Calculated properties

Calculations on lithium niobite (P-6m2, no. 187) with SevenNet-l3i5 (machine-learned potential) yield a formation energy from the elements of -1.85 eV/atom.

Calculations on A15 SnZr3 with PBEsol yield a formation energy from the elements of -0.42 eV/atom.

Calculations on copper indium oxide (R3m, no. 160) with MACE-MPA-0 (machine-learned potential) yield a formation energy from the elements of -1.02 eV/atom.

Calculations on NbSSe (P-3m1) with r²SCAN+rVV10 (remark: doubtful: it includes the strain energy of another functional's geometry) yield a formation energy from the elements of -1.09 eV/atom.

With AM05, we obtain for Mn5Ga3 (P63/mcm) (remark: doubtful: it includes the strain energy of another functional's geometry) a formation energy from the elements of 0.02 eV/atom.

Calculations on WZrCs2Cl6 (P-3m1, no. 164) with MACE-MPA-0 (machine-learned potential) (remark: doubtful: it relaxed to a cell whose proportions differ from the given one's by over 8%) yield a formation energy from the elements of -1.39 eV/atom.

Calculations on HfSiC2 (P3m1) with MACE-MPA-0 (machine-learned potential) yield a formation energy from the elements of -0.03 eV/atom.

Calculations on Al3Ga2P4As (R3m, no. 160) with LDA (remark: doubtful: it includes the strain energy of another functional's geometry) yield a formation energy from the elements of -0.49 eV/atom.